With r2SCAN meta-GGA, we obtain for Rh₃Ni₂Sr (No. 191) a mean atomic volume of 16.1 Å³ per atom.

Calculations on SnGaRu₂Sc₄ (No. 166) with r2SCAN meta-GGA yield a mean atomic volume of 18.2 Å³ per atom.